Simulation summary

r2SCAN+rVV10 gives ordered W0.5Mo0.5S2 (P-6m2) an ε(0) of 11.2.

r2SCANh gives CdGaAlSiAs4 (I-4) an ε(0) of 12.3.

r2SCANh gives orthorhombic Lu2W3O12 an ε(0) of 6.0.

r2SCAN+U, with HSE06's ε∞ gives FeSbO4 (I41md) an ε(0) of 14.9.